DFT results

When a Σ9 (221)[1-10] symmetric tilt grain boundary in face-centred cubic Ag with Ga replacing Ag at the boundary (GB coverage: 1 Ga/(0.51 nm²), loading: tension along the GB normal, T: 0 K, lateral lattice: fixed, bicrystal: 80 sites, min. width: 5.8 Å, GB spacing: 14 Å) is calculated with DFT-r2SCAN (remark: not checked against measurements), the last normal stress before it first gives way is 7.4 GPa.